DFT results

## monoclinic ZrO2 [P21/c], Nb on Zr's site next to a vacancy of O, charge -2, spin 1/2, on the O site with 4 Zr at a mean 2.21 Å, about C1 symmetry, nucleus: O with 3 Zr at 2.04 to 2.17 Å, 3.55 Å from the atom with the most spin
r2SCAN on HSE06 geometries results
remark: in a test radical the isotropic part was over 25% off the all-electron value
a_iso(¹⁷O): -8.79 MHz
anisotropic ¹⁷O hyperfine coupling constant b (A∥ = a + 2b): -3.16 MHz

## BN [F4̄3m, No. 216], substitutional vanadium on the B site, charge +1, spin 1/2, about D2d symmetry, nucleus: N with 3 B at 1.55 to 1.57 Å and 1 V at 1.79 Å, 1.79 Å from the atom with the most spin, mean of 4 alike
HSE results
smallest-magnitude principal value of the ¹⁴N hyperfine tensor: -2.20 MHz
¹⁴N principal hyperfine coupling constant (middle by magnitude): -4.90 MHz
largest-magnitude principal value of the ¹⁴N hyperfine tensor: -5.73 MHz
core spin-polarisation contribution to the ¹⁴N Fermi contact term: 1.04 MHz

## amorphous In-Zn oxide (In:Zn = 2:1), O atom (bonded to 3 In; 3.70 Å from the defect) at an O vacancy holding two H (charge 0; as two H on metals; the missing O was bonded to 4 In; nearest metals In at 1.9 Å, In at 2.1 Å, In at 2.4 Å, In at 2.6 Å and In at 3.4 Å)
HSE06 on r2SCAN geometries results
remark: such values missed their lab check; a learned potential made the glass
¹⁷O quadrupole coupling C_Q (eQV_zz/h): 3.84 MHz

## B₄C [Cm, No. 8], Mn interstitial (Mnᵢ)
r²SCAN results
remark: a lower state may be missing
μ_Mn in the PAW sphere at defect charge state q = +1: 2.95 μ_B
μ_Mn in the PAW sphere at defect charge state q = 0: 2.17 μ_B
μ_Mn in the PAW sphere at defect charge state q = -1: 1.69 μ_B
μ_Mn in the PAW sphere at defect charge state q = -2: 1.03 μ_B